Calculated properties

HSE06 gives the (0 1 0) facet of Sr-Ag-Ga-Sn compound SrAg2GaSn in Imm2 (slab thickness = 4.5 Å) a computed band gap of 0.00 eV.